First-principles data

(10-10)-oriented Ce2ZrO6 surface (P-3m1, #164), 6.5 Å thick layer by PBEsol → surface energy γ 1.31 J/m^2
Hf2TaS5Se (Cm), sheet, 1 layer by PBE+D3(BJ) → ⟨dNN⟩ 2.511 Å, height difference Δz between the highest and lowest atoms 3.188 Å, a 3.524 Å, unit-cell edge length b 18.37 Å
In3GaAl4P6As2 (Pm) by PET-OMat-S+D3(BJ) (machine-learned potential) → volume per atom 22.7 Å^3/atom
HfZrTiGeO8 (P222) by MACE-MPA-0 (machine-learned potential) → max. Γ phonon freq. (computed cell) 728.6 cm^-1
tetragonal barium peroxide (I4/mmm, #139), Lu atom occupying a Ba lattice site, sublattice concentration 1/8 by PBE0@PBE → calculated energy gap between occupied and unoccupied states 3.562 eV, total spin magnetic moment of the cell 1 Bohr magnetons, largest local spin magnetic moment μ_spin 0.336 Bohr magnetons
gold (I4/mmm, #139) by PBEsol → D(E) averaged from about 0.2 eV below to about 0.2 eV above EF 0.287 states/eV per atom, mean carrier speed at the Fermi energy 13.65 10⁵ m/s
ordered Hf0.5Zr0.5S2 (C2/m, #12) by PBE+D3(BJ) → volume per atom 21.7 Å^3/atom
(010)-oriented Ge3STe2 surface (Cm, #8), 4.0 Å thick layer by PBEsol → electron affinity 3.99 eV
(001)-oriented gamma-lithium aluminum oxide surface, 7.8 Å thick layer by revPBE+D3(BJ) → electron affinity 2.30 eV
ThNi2Ge2 (I4/mmm, #139), at a (001) biaxial strain of +0.75%, indices referred to the ordered structure's axes by PBEsol → D(E) averaged from about 0.4 eV below to about 0.4 eV above EF 0.651 states/eV per atom
TiSnSSe3 (Pm, #6), two-dimensional crystal, 3-layer slab by PBE+D3(BJ) → energy of cleavage 0.39 J/m^2
Hg3ZnSe2TeS (Pm, #6) by PBEsol → formation energy -0.24 eV atom⁻¹